formula; space group; case; method; remark; result
α-quartz GeO2; P3121; Al on Ge's site next to Y on Ge's site, in its lowest form at each charge; DD-r²SCAN; "the supercell may bias an open shell's anisotropy; not checked against measurements"; "slope of the formation energy with tensile biaxial strain in the (001) plane (charge -1, Fermi level at the valence band top) -94 meV/%; slope of the formation energy with tensile strain under uniaxial stress along [100] (charge -1, Fermi level at the valence band top, minimum over orientations) -68 meV/%; slope of the formation energy with tensile strain under uniaxial stress along [100] (charge -1, Fermi level at the valence band top, maximum over orientations) 1 meV/%"
Ge; -; substitutional phosphorus impurity adjacent to a substitutional bismuth impurity, at the measured lattice, charge 0, atom: Ge with 1 P at 2.36 Å and 3 Ge at 2.45 to 2.47 Å, 2.4 Å from the defect; r²SCAN ΔSCF; "such values missed their lab check; one k-point can split like atoms by about 0.3 eV"; "core-level Ge 2p binding-energy shift (relative to the perfect crystal) 0.12 eV; initial-state part of the Ge 2p shift (relative to the perfect crystal) 0.15 eV; final-state (screening) part of the Ge 2p shift (relative to the perfect crystal) -0.03 eV"
tetragonal (P42/nmc) HfO2 with La on 6.25% of the cation sites and H on 3.12% of the anion sites; -; stress-free, one quasi-random Hf30La2O62H2 cell; r²SCAN+rVV10; "not checked against measurements; the tetragonal cell is distorted, and is tetragonal only on average"; "shortest edge of the pseudocubic cell 5.084 Å; middle edge of the pseudocubic cell 5.104 Å; longest edge of the pseudocubic cell 5.184 Å"
ZnO; -; substitutional magnesium impurity at the zinc site adjacent to a substitutional aluminum impurity at the zinc site, charge +1, Cs symmetry, local vibrational mode: the 6th highest of 9, in a phonon gap; r2SCAN meta-GGA; -; "share of the mode's kinetic energy (on the defect's Mg) 0.32; share of the mode's kinetic energy (on an O 1.95 Å from the defect's Mg, the higher in share of 2 such) 0.08; share of the mode's kinetic energy (on an O 1.95 Å from the defect's Mg, the lower in share of 2 such) 0.08; share of the mode's kinetic energy (on a nearby Zn) 0.07; share of the mode's kinetic energy (on the defect's Al) 0.06; share of the mode's kinetic energy (on an O 1.79 Å from the defect's Al, the higher in share of 2 such) 0.03"
Si(111), each top Si atom capped by one F, after adsorption of 5.2 F nm⁻²; -; reaction HF(g) → F(surface) + 1/2 H2(g), 1.15 nm^2 surface supercell; RPBE//r²SCAN+rVV10; "r2SCAN+rVV10 missed its lab check on metals; a rebuilt layer, which a real surface needn't reach"; mean reaction energy (from zero up to this coverage) -0.73 eV
beta-Si₃N₄; -; interstitial oxygen adjacent to interstitial oxygen, net spin moment: 0 μB for charge 0, 1 μB for charge -1, metastable defect configuration for charge 0; HISS; such values missed their lab check; "vertical emission energy if radiative (electron capture at charge 0) 3.30 eV; vertical photoionization energy (electron release from charge -1) 5.90 eV; vertical emission energy if radiative (hole capture at charge -1) 0.72 eV; vertical photoionization energy (hole release from charge 0) 3.32 eV"
an extra Rh atom in amorphous Y2Si2O7; -; charge 0, mean over cells; DD-PBE0 on r²SCAN geometries; "not checked against measurements; a learned potential made the glass; a lower path may be missing"; barrier to migrate 10 Å from its lowest site 1.46 eV
interstitial Si in amorphous Ni₆₀Nb₄₀; -; initial guess: largest voids, structure relaxed, mean across sites; r2SCAN meta-GGA; a learned potential made the glass; "Bader charge of Si (at the easiest hop's saddle) 0.01 e; Bader volume of Si (at the easiest hop's saddle) 13.0 Å³; magnetic moment of Si (at the easiest hop's saddle) 0 μB; distance from Si to its nearest atom (at the easiest hop's saddle) 2.19 Å"
bare Co(0001) slab; -; "surface Co atom (bonded to H and 9 Co; level with the adsorbate-free surface's top heavy atom; one of 4 alike) beside the adsorbed product of the step SiH3* → SiH2* + H* (earlier: SiH4 dissociates at its bond to H), adsorbed at an areal density of 1.19/nm²"; r²SCAN on r²SCAN+rVV10 geometries; the product may have lower forms; "Bader charge of Co (ground state) 0.07 e; Bader charge of Co (with the core hole, counting its charge) -0.06 e; local spin moment of Co (ground state) 1.84 μB; local spin moment of Co (with the core hole) 0.48 μB"
hydroxylated rutile SnO2(110), with 4.7 terminal OH and 4.7 bridging OH per nm²; -; reaction O-H* + SnEt4 → O-SnEt3* + C2H6 (first ligand exchange), 1.29 nm² cell; transition-state theory on rev-vdW-DF2//r²SCAN+rVV10; "r2SCAN+rVV10 missed its lab check on barriers; other bonds change too; sensitive to the slab's thickness"; "log10 of the rate constant of crossing the barrier in s⁻¹ (from the adsorbed state, 100 °C) 0.4; log10 of the rate constant of crossing the barrier in s⁻¹ (from the adsorbed state, 200 °C) 3.0; log10 of the rate constant of crossing the barrier in s⁻¹ (from the adsorbed state, 300 °C) 4.7; log10 of the rate constant of crossing the barrier in s⁻¹ (from the adsorbed state, 400 °C) 5.9"
CH3O adsorbed on Mo(110) precovered with 1.1 PhMe per nm²; -; cell cross-section 1.75 nm^2; optB88-vdW//rev-vdW-DF2; "the same calculation in rev-vdW-DF2 missed its lab check on clean surfaces; the clean surface's cell may differ in width"; change in adsorption energy from the clean surface (positive if weaker) 0.06 eV
Ru(0001) surface with a monolayer of hydrogen adsorbed at fcc hollow sites; -; "C atom (in a molecule with no bond to the surface; bonded to 2 H, N and C; one of 2 alike) of intact adsorbed trimethyl(pyrrolidino)silane, adsorbed at an areal density of 0.99/nm²"; RPBE ΔSCF on r²SCAN+rVV10 geometries; "not checked against measurements; the hole is probably overscreened in this small cell"; core-level C 1s binding-energy shift (relative to C bonded to 2 H, N and C in gaseous SiMe3(NC4H8), after adding the adsorbate-free surface's work function) -1.08 eV
gallium zinc oxide (amorphous, 5 Ga per 1 Zn); -; "Ga atom (neighbours O at 1.89, 1.90, 1.97 and 1.99 Å; H at 1.70 Å; nearest metal Zn at 2.76 Å; 1.7 Å from the defect) at an O vacancy with one H 2.4 Å away (charge -1; as H on metal; the missing O was bonded to 3 Ga; the metals nearest to the vacant site are Ga at 1.5 Å, Ga at 1.7 Å, Ga at 2.1 Å, Ga at 3.1 Å and Zn at 3.4 Å)"; r2SCAN meta-GGA; "such values missed their lab check; a learned potential made the glass; metals trap two of the electrons"; "quadrupole coupling C_Q of ⁷¹Ga 16.8 MHz; field-gradient asymmetry η 0.59"
Hf₀.₅Zr₀.₅O₂:(Ge,Ti) in the polar Pca2₁ phase, on 3.12% and 3.12% of cation sites respectively; -; cell relaxed to zero stress, single Hf₁₅Zr₁₅GeTiO₆₄ SQS, all units switched together through Pbcm, oxygen penetrating the cation planes; r2SCAN meta-GGA; not checked against measurements; "switching barrier 161.1 meV per formula unit; energy of the reversed state relative to the start, with the dopants left in place 0.3 meV per formula unit; spontaneous polarization (half the charge switched along c) 74.6 μC/cm²"
IrAl₃; P6₃/mmc; free-standing (11-20) nanofilm (thickness 1.07 nm), 5 atomic layers thick, [1-100] transport direction, T = 300 K; PBEsol on rescaled r²SCAN geometries; not checked against measurements; "ballistic conductance per width (Fermi level shifted by -0.2 eV) 6.77 G₀/nm; ballistic conductance per width (Fermi level shifted by -0.1 eV) 6.44 G₀/nm; ballistic conductance per width (Fermi level shifted by +0.1 eV) 5.61 G₀/nm; ballistic conductance per width (Fermi level shifted by +0.2 eV) 5.40 G₀/nm"
m-ZrO₂; -; interstitial fluorine adjacent to a substitutional chlorine impurity at the oxygen site, charge -1, spin 1/2, on the O site with 3 Zr at a mean 2.09 Å, about C1 symmetry, nucleus: Zr with 7 O at 2.06 to 2.28 Å, 3.16 Å from the atom with the most spin; PBEsol on HSE06 geometries; not checked against measurements; quadrupole coupling eQVzz/h of ⁹¹Zr -10.6 MHz
amorphous In-Ga-Zn-O (In:Ga:Zn = 1:2:1); -; "Zn atom (with a share of the trapped electrons; neighbours O at 1.94, 1.97 and 2.00 Å; nearest metal Ga at 2.51 Å; 1.54 Å from the defect) at an O vacancy (charge 0; the missing O was bonded to 2 In and 1 Ga; nearest metals Zn at 1.5 Å, Ga at 1.8 Å, In at 2.2 Å, In at 2.4 Å and In at 3.7 Å)"; r2SCAN meta-GGA; a learned potential made the glass; gain of s electrons in the atom's sphere (relative to the same atom without the defect) 0.06
gaseous WO(OMe); -; name: methoxooxotungsten; binary-encounter-Bethe (BEB) theory on G0W0 levels//ωB97X-D3(BJ); not checked against measurements; "total electron-impact ionization cross section at 70 eV 11.9 Å²; total electron-impact ionization cross section at 100 eV 11.7 Å²; total electron-impact ionization cross section at 200 eV 9.60 Å²; total electron-impact ionization cross section at 500 eV 5.79 Å²; total electron-impact ionization cross section at 1000 eV 3.55 Å²"
clean TiN(100); -; "W atom (in F5W; bonded to 5 F, and to N of the surface) of the adsorbed product of the step WF6 → WF5* + F*, adsorbed at an areal density of 0.86/nm²"; r²SCAN on r²SCAN+rVV10 geometries; "the program warned about the relaxation's electronic state; the product may have lower forms"; "Bader charge of W (ground state) 2.43 e; Bader charge of W (with the core hole, counting its charge) 2.13 e; local spin moment of W (ground state) 1.14 μB; local spin moment of W (with the core hole) 1.54 μB; adsorbate's gain of Bader electrons with the core hole (which overstates the charge transfer) 1.16"
indium gallium oxide (amorphous, 1 In per 5 Ga); -; "Ga atom (bonded to 4 O; 2.99 Å from the defect) at an O vacancy holding one H (charge +1; as H on metal; the missing O was bonded to 1 In and 2 Ga; nearest metals Ga at 2.0 Å, In at 2.1 Å, Ga at 3.0 Å, Ga at 3.1 Å and Ga at 3.6 Å)"; HSE06 on r²SCAN geometries; "such values missed their lab check; a learned potential made the glass"; quadrupole coupling C_Q of ⁷¹Ga 24.0 MHz
indium zinc oxide (amorphous, 5 In per 1 Zn); -; 60 In atoms, quenched, defect-free, sample ID 7; HSE06 on r²SCAN geometries; "such values missed their lab check, which had only other elements; a learned potential made the glass"; "mean size of the quadrupole coupling C_Q of ¹¹⁵In (over all) 211 MHz; mean size of the quadrupole coupling C_Q of ¹¹⁵In (over the 30 bonded to 5 O) 215 MHz; mean size of the quadrupole coupling C_Q of ¹¹⁵In (over the 28 bonded to 6 O) 202 MHz"
HfSi₂; Cmcm; free-standing (010) nanofilm (thickness 0.97 nm), 6-atomic-layer slab, both surfaces Si-terminated, unrelaxed spacing of 2.10 Å to the subsurface Hf layer, T = 300 K, transport along [001]; RPBE on rescaled r²SCAN geometries; not checked against measurements; "ballistic conductance per width (Fermi level shifted by -0.2 eV) 10.4 G₀/nm; ballistic conductance per width (Fermi level shifted by -0.1 eV) 11.0 G₀/nm; ballistic conductance per width (Fermi level shifted by +0.1 eV) 9.59 G₀/nm; ballistic conductance per width (Fermi level shifted by +0.2 eV) 8.65 G₀/nm"
MgO; -; substitutional nitrogen impurity at the oxygen site adjacent to a substitutional lithium impurity at the magnesium site, charge 0, spin 1, about C2v symmetry, nucleus: O with 5 Mg at 2.06 to 2.09 Å and 1 Li at 2.16 Å, 2.98 Å from the atom with the most spin, mean of 4 alike; HSE06 hybrid DFT; -; "isotropic ¹⁷O hyperfine coupling a -2.77 MHz; axial ¹⁷O hyperfine coupling b (A∥ = a + 2b) -2.92 MHz; quadrupole coupling eQVzz/h of ¹⁷O -0.47 MHz; field-gradient asymmetry η 0.46; net spin on the atom (in its Voronoi cell) 0.030 electrons; net s spin on the atom (in its PAW sphere) 0.001 electrons"
adsorbed Ru(CO)₅ on the Al-terminated (100) surface of RuAl at a preadsorbed Al coverage of 14.9 atoms nm⁻²; -; cell cross-section 1.61 nm^2; optB88-vdW//rev-vdW-DF2; "the same calculation in rev-vdW-DF2 missed its lab check on clean surfaces; an adsorbed state may be short-lived; the layer is metastable"; "adsorption energy (negative if bound) -2.60 eV; change in adsorption energy from the clean surface (positive if weaker) -0.44 eV"
h-BN; -; substitutional oxygen impurity at the nitrogen site adjacent to a substitutional oxygen impurity at the nitrogen site, at the measured lattice, charge 0, atom: B with 1 O at 1.36 Å, 1 N at 1.51 Å and 1 B at 1.70 Å, 1.4 Å from the defect; r²SCAN ΔSCF; such values missed their lab check, which had only other elements; "core-level B 1s binding-energy shift (relative to the perfect crystal) 0.18 eV; initial-state part of the B 1s shift (relative to the perfect crystal) 0.33 eV; final-state (screening) part of the B 1s shift (relative to the perfect crystal) -0.15 eV"
O vacancy with added H and F near the interface of GeO2 on Ge(001); -; depth in a-GeO₂ = 0.4 Å, relative to interface 1; HSE06 hybrid DFT; "one site in one model; not checked against measurements"; "passivation reaction energy (negative if exothermic) exchanging atoms with H2 molecules and F2 molecules (Fermi level at mid-gap of Ge) -3.88 eV; passivation reaction energy (negative if exothermic) from HF (Fermi level at mid-gap of Ge) -0.97 eV"
gas-phase reaction between W(CH₃)₆ and NH₂ yielding W(CH₂)(CH₃)₅ and NH₃ by abstraction; -; -; r²SCAN-D4//ωB97X-D3(BJ); "the same calculation in ωB97M-V missed its lab check on transition metals' reaction enthalpies; a species has a lower, rearranged form"; reaction enthalpy at 298 K -44.1 kJ/mol
α-quartz SiO2(10-10) with 7.6 vicinal silanols per nm², after replacing 0.8 OH per nm² by Cl; -; 1.31 nm^2 surface supercell; r²SCAN+rVV10; -; shift of the vacuum level from the unmodified surface (against the potential deep in the slab) 0.07 eV
polar orthorhombic (Pca21) HfO2 with Sr on 6.25% of the cation sites and W on 6.25% of the cation sites; -; stress-free, one quasi-random Hf28Sr2W2O64 cell, uniform polarization reversal with oxygen crossing the cation planes, through Pbcm; DFT (PBEsol); not checked against measurements; "switching barrier 143.5 meV per formula unit; energy of the reversed state relative to the start, with the dopants left in place 0.7 meV per formula unit; spontaneous polarization (half the charge switched along c) 68.5 μC/cm²"
zinc-blende-structure ZnS(110), clean; -; "etch step *SH + *SH → *S + H2S(g) (H2S forming from SH and a neighbouring SH; once the site has reacted with 2 HF), 1.22 nm^2 surface supercell"; HSE06-D3(BJ)//r²SCAN+rVV10; not checked against measurements; desorption energy of the gaseous product 0.80 eV
(Zn, Si) co-doped layered hexagonal AlN with 16.7% Zn and 16.7% Si on the cation sites, layers held flat; -; in-plane lattice fixed to that of wurtzite (0001) at -1% biaxial strain, one Al₃₂Zn₈Si₈N₄₈ special quasirandom structure; r²SCAN+rVV10; -; "volume per cation site 19.41 Å³; c/a ratio 1.554; mean in-plane stress (positive if tensile) -30.2 GPa"
antipolar orthorhombic (Pbca) ZrO2 with Ga on 6.25% of the cation sites and compensating vacancies on 1.56% of the O sites; -; clamped to the polar phase's (001) plane at 0% biaxial strain, in its own lowest orientation, one quasi-random Zr30Ga2O63 cell; HSE06 on r²SCAN+rVV10 geometries; not checked against measurements; "highest filled level relative to the polar Pca21 film's (aligned at the anions) -0.02 eV; lowest empty level relative to the polar Pca21 film's (aligned at the anions) 0.02 eV"